DFT results

Compound & System & Method & Remark & 0 K thermochemical limit for the reaction [eV] \\
\hline
the gas-phase dissociative electron attachment e⁻ + MoCpF2 → MoCpF + F⁻ & - & B2GP-PLYP-D3(BJ)//ωB97X-D3(BJ) & not checked against measurements; a ground state's spin is unsure & 1.34 \\
gas-phase reaction e + SnCl$_3$(OAc) → SnCl$_3$ + OAc⁺ + 2e with rearrangement of the cation & - & ωB97M-V//ωB97X-D3(BJ) & not checked against measurements & 11.29 \\
Al⁺ + Cl + 2e⁻ channel of gas-phase AlCl electron ionization & - & CCSD(T)//ωB97X-D3(BJ) & not checked against measurements & 11.14 \\
dissociative electron attachment to gas-phase Ge(O)H$_2$ yielding O⁻ and GeH$_2$ & - & PBE0-D3(BJ)//ωB97X-D3(BJ) & not checked against measurements & 3.07 \\
gas-phase DI process e⁻ + AlCl(NH₂)₂ → 2e⁻ + AlCl(NH₂)⁺ + NH₂ & - & PBE0-D3(BJ)//ωB97X-D3(BJ) & not checked against measurements & 11.75 \\
gas-phase dissociative ionization e⁻ + Ru(MeCp)(NH2) → Ru(MeCp) + NH2⁺ + 2 e⁻ & - & ωB97M-V//ωB97X-D3(BJ) & not checked against measurements & 15.05 \\
the gas-phase dissociative ionization e⁻ + Ir(Me-amd)(C2H4) → Ir(C2H4)⁺ + Me-amd + 2 e⁻ & Me-amd: N,N'-dimethylacetamidinato & PBE0-D3(BJ)//ωB97X-D3(BJ) & not checked against measurements & 11.07 \\
dissociative electron attachment to gas-phase RhF(NH$_2$) forming NH$_2$⁻ and RhF & - & PBE0-D3(BJ)//ωB97X-D3(BJ) & not checked against measurements; a ground state's spin is unsure & 2.32 \\
gas-phase dissociative ionization e⁻ + HfEtCl → HfEt⁺ (rearranged) + Cl + 2 e⁻ & - & PBE0-D3(BJ)//ωB97X-D3(BJ) & not checked against measurements; the spin-orbit correction may lower a closed shell slightly too much & 11.39 \\
the gas-phase dissociative ionization e⁻ + GeCl2(PMe3) → GeCl2⁺ + PMe3 + 2 e⁻ & - & PBE0-D3(BJ)//ωB97X-D3(BJ) & not checked against measurements & 11.28 \\
the gas-phase dissociative electron attachment e⁻ + GaMe2Cl → GaMeCl⁻ + CH3 & - & CCSD(T)//ωB97X-D3(BJ) & not checked against measurements & 1.31 \\
gas-phase dissociative ionization e⁻ + SbMe2(iPr) → SbMe(iPr)⁺ + CH3 + 2 e⁻ & - & B2GP-PLYP-D3(BJ)//ωB97X-D3(BJ) & not checked against measurements & 9.70 \\
the gas-phase dissociative ionization e⁻ + TaH5 → TaH4 + H⁺ + 2 e⁻ & - & B2GP-PLYP-D3(BJ)//ωB97X-D3(BJ) & not checked against measurements & 16.19 \\
the gas-phase dissociative electron attachment e⁻ + GeEt4 → GeEt3⁻ + C2H5 & - & B2GP-PLYP-D3(BJ)//ωB97X-D3(BJ) & not checked against measurements & 2.00 \\
gas-phase dissociative ionization e⁻ + WEtF5 → WEtF4 + F⁺ + 2 e⁻ & - & B2GP-PLYP-D3(BJ)//ωB97X-D3(BJ) & not checked against measurements & 21.63 \\
the gas-phase dissociative ionization e⁻ + ReF2 → ReF + F⁺ + 2 e⁻ & - & ωB97M-V//ωB97X-D3(BJ) & not checked against measurements; a ground state's spin is unsure & 22.55 \\